DFT results

[DFT (r2SCAN)] Si substituting for Al at the metastable form of the Σ5 (310)[001] symmetric tilt grain boundary in θ-CuAl2, substituting on the most open Al site, one solute atom per 0.91 nm² (remark: not checked against measurements): segregation energy relative to a substitutional site in bulk CuAl2 (negative = favorable segregation) = 0.05 eV